{"formula": "ordered Hf0.5Zr0.5O2", "sg": "Pc", "case": "Si–La complex (Si_{Hf}–La_{Hf}), polar orthorhombic phase, Hf and Zr in alternate (001) planes, charge 0, spin 1/2, about C1 symmetry, nucleus: Zr with 7 O at 2.05 to 2.26 Å, 2.26 Å from the atom with the most spin", "xc": "DD-PBE0 on HSE06 geometries", "remark": "a lower, rearranged state exists; the isotropic part lacks core polarization", "axial hyperfine parameter b of ⁹¹Zr (defined by A∥ = a + 2b) [MHz]": 0.42}
{"formula": "monoclinic zirconium oxide", "case": "substitutional Os on the Zr site, charge +3, spin 1/2, about C1 symmetry, nucleus: Zr with 7 O at 2.04 to 2.30 Å, 3.48 Å from the atom with the most spin", "xc": "hybrid DFT (HSE06)", "remark": "hardly checked against measurements for such a metal; the isotropic part lacks core polarization", "axial hyperfine parameter b of ⁹¹Zr (defined by A∥ = a + 2b) [MHz]": -2.06}